Calculated properties

According to transition-state theory on optB88-vdW//r2SCAN+rVV10, the reaction Ru(acac)2(CO)2 → RuC12H14O6* (in which the surface's Si-Si bond parts; Ru(acac)2(CO)2 = bis(acetylacetonato)dicarbonylruthenium) on 2×1-reconstructed Si(100) with both atoms of each dimer terminated by one H apiece (2.36 nm² periodic slab, gas held at 10 Pa) (remark: r2SCAN+rVV10 missed its lab check on sticking probabilities; with estimated vibrations) has a log10 of the site-normalized net reaction rate in s⁻¹ at 150 °C, with competing channels neglected of -18.9, a log10 of the site-normalized net reaction rate in s⁻¹ at 250 °C, with competing channels neglected of -15.7, a log10 of the site-normalized net reaction rate in s⁻¹ at 350 °C, with competing channels neglected of -13.5 and a log10 of the site-normalized net reaction rate in s⁻¹ at 450 °C, with competing channels neglected of -12.2.
At the transition-state theory on r2SCAN+rVV10 level, the reaction C2F3O2* → CF3* + CO2 at a full inhibitor layer of CF3COOH (bound by CF3COOH → C2O2F3* + ½ H2; 5.6 per nm²) on clean (100) surface of TiN (1.78 nm² supercell) (remark: this method missed its lab check on layers' densities and losses; a higher saddle may lie on the way; faster ways of decomposing weren't searched; the loss may only thin the layer; with estimated vibrations) shows a log10 of the site-normalized net reaction rate in s⁻¹ at 150 °C, with competing channels neglected of -22.3, a log10 of the site-normalized net reaction rate in s⁻¹ at 250 °C, with competing channels neglected of -15.5, a log10 of the site-normalized net reaction rate in s⁻¹ at 350 °C, with competing channels neglected of -10.9 and a log10 of the site-normalized net reaction rate in s⁻¹ at 450 °C, with competing channels neglected of -7.5.
According to transition-state theory on optB88-vdW//r2SCAN+rVV10, the reaction [C6H6N]H* + Ru(EtCp)2 → [C6H6N]Ru(EtCp)* + EtCpH (Ru(EtCp)2 = bis(ethylcyclopentadienyl)ruthenium) at a full inhibitor layer of aniline (bound by aniline → aniline*; 3.3 per nm²) on amorphous HfO2 surface with 6.7 F atoms per nm² (1.19 nm² periodic slab, gas held at 10 Pa) (remark: not checked against measurements; a higher saddle may lie on the way; a spectator ligand has slipped on or left its metal; one patch of a glass that a learned potential made; the slab has a lower form; with estimated vibrations) has a log10 of the site-normalized net reaction rate in s⁻¹ at 150 °C, with competing channels neglected of -38.3, a log10 of the site-normalized net reaction rate in s⁻¹ at 250 °C, with competing channels neglected of -31.2 and a log10 of the site-normalized net reaction rate in s⁻¹ at 350 °C, with competing channels neglected of -26.4.
According to transition-state theory on optB88-vdW//r2SCAN+rVV10, the reaction Ru(tmm)(CO)3 → Ru(tmm)(CO)2* + CO* (Ru(tmm)(CO)3 = tricarbonyl(trimethylenemethane)ruthenium) at a full inhibitor layer of 1,2,4-triazole (bound by triazole → C2H2N3* + ½ H2; 5.4 per nm²) on bare Cu(111) (1.48 nm² cell, gas at 10 Pa) (remark: not checked against measurements; a spectator ligand has slipped on or left its metal; the inhibitors move aside, over an unknown barrier; with estimated vibrations) has a log10 of the site-normalized net reaction rate in s⁻¹ at 150 °C, with competing channels neglected of -20.0, a log10 of the site-normalized net reaction rate in s⁻¹ at 250 °C, with competing channels neglected of -16.4 and a log10 of the site-normalized net reaction rate in s⁻¹ at 350 °C, with competing channels neglected of -13.9.
According to transition-state theory on optB88-vdW//r2SCAN+rVV10, the reaction Hf(MeCp)2Me2 → Hf(MeCp)Me2* + MeCp* (Hf(MeCp)2Me2 = dimethylbis(methylcyclopentadienyl)hafnium) at a full inhibitor layer of butanethiol (bound by BuSH → C4H9S* + ½ H2; 5.7 per nm²) on bare Ru(0001) slab (1.57 nm² periodic slab, gas held at 10 Pa) (remark: not checked against measurements; a surface atom is drawn up, over an unknown barrier; from a constrained structure, not a true saddle; the final products' energy is unknown; the top may be a constrained point on the way into the layer; with estimated vibrations) has a log10 of the site-normalized net reaction rate in s⁻¹ at 150 °C, with competing channels neglected of -77.4, a log10 of the site-normalized net reaction rate in s⁻¹ at 250 °C, with competing channels neglected of -63.3 and a log10 of the site-normalized net reaction rate in s⁻¹ at 350 °C, with competing channels neglected of -53.6.
At the transition-state theory on ωB97M-V//r2SCAN+rVV10 level, the reaction C2H6ClSi* + H2 → C2H7ClSi + H* at a full inhibitor layer of dichlorodimethylsilane (bound by SiMe2Cl2 + H* → SiC2H6Cl* + HCl; 2.8 per nm²) on a-SiO2 (4.1 OH/nm²) (1.45 nm² periodic slab, gas held at 10 Pa) (remark: r2SCAN+rVV10 missed its lab check on layers' densities and losses; one patch of a glass that a learned potential made; the loss may only thin the layer; the slab has a lower form) shows a log10 of the site-normalized net reaction rate in s⁻¹ at 150 °C, with competing channels neglected of -29.4, a log10 of the site-normalized net reaction rate in s⁻¹ at 250 °C, with competing channels neglected of -23.4, a log10 of the site-normalized net reaction rate in s⁻¹ at 350 °C, with competing channels neglected of -19.3 and a log10 of the site-normalized net reaction rate in s⁻¹ at 450 °C, with competing channels neglected of -16.3.
According to transition-state theory on r2SCAN+rVV10, the reaction HfCl4 → HfCl3* + Cl* at a full inhibitor layer of butanethiol (bound by BuSH → C4H9S* + ½ H2; 5.3 per nm²) on W(110), with half a layer of O in threefold hollows (2×1) (1.70 nm² cell, gas at 10 Pa) (remark: not checked against measurements; from a constrained structure, not a true saddle; the final products' energy is unknown; with estimated vibrations) has a log10 of the site-normalized net reaction rate in s⁻¹ at 150 °C, with competing channels neglected of -52.3, a log10 of the site-normalized net reaction rate in s⁻¹ at 250 °C, with competing channels neglected of -42.4 and a log10 of the site-normalized net reaction rate in s⁻¹ at 350 °C, with competing channels neglected of -35.6.
According to transition-state theory on ωB97M-V//r2SCAN+rVV10, the reaction C4H7O2* + H2O → nPrCOOH + OH* at a full inhibitor layer of butanoic acid (bound by nPrCOOH + NH2* → C4H7O2* + NH3; 4.3 per nm²) on a-Si3N4 with an areal density of 4.3 per nm² for NH2 and 4.3 per nm² for NH (1.16 nm² periodic slab, gas held at 10 Pa) (remark: r2SCAN+rVV10 missed its lab check on layers' densities and losses; a higher saddle may lie on the way; a lower path may exist; an unconfirmed saddle; its edge-sharing tetrahedra may be unusually reactive; one patch of a glass that a learned potential made; the loss may only thin the layer; the slab has a lower form; with estimated vibrations) has a log10 of the site-normalized net reaction rate in s⁻¹ at 150 °C, with competing channels neglected of -2.8, a log10 of the site-normalized net reaction rate in s⁻¹ at 250 °C, with competing channels neglected of -1.7, a log10 of the site-normalized net reaction rate in s⁻¹ at 350 °C, with competing channels neglected of -0.9 and a log10 of the site-normalized net reaction rate in s⁻¹ at 450 °C, with competing channels neglected of -0.2.